Calculated properties

compound	space group	functional	result
CsGaSe3	P21/c	r2SCAN+rVV10	VB1–VB2 splitting 0.05 eV
tetragonal Rb2Ba6Sb5HO	I4/mcm, no. 140	r2SCAN+rVV10	me* 1.60 m_e
monoclinic CsBeVTe3	P2_1/m, no. 11	r2SCAN+rVV10	valence band edge splitting ΔEv between spin channels 0.21 eV; absolute difference between majority- and minority-spin CBM energies 0.98 eV
trigonal K3LuSb2O6	P-3m1, no. 164	DFT-r2SCAN	mn* parallel to the (001) plane 0.66 m_e; effective electron mass in the c direction 0.95 m_e
trigonal CaScPuO6	P-31c, no. 163	DFT-r2SCAN	E_f -3.0 eV atom⁻¹
monoclinic Na2PaU2Se6	C2/m, no. 12	r2SCAN+rVV10 shifted to the HSE06 gap	refractive index along the b axis at 589 nm 1.96; refractive index n at 7° from [100] (λ = 589 nm) 2.06; 589 nm index of refraction with vibration direction nearly normal to (001) 2.33
monoclinic Ba3ScSb3	P2_1/c, no. 14	r2SCAN+rVV10	C11 53.2 GPa; C12 22.2 GPa; C13 21.1 GPa; C22 44.0 GPa; C23 21.0 GPa; C33 52.2 GPa
C28H24HgN2O2S2	P-1	r2SCAN+rVV10	E_f -0.1 eV atom⁻¹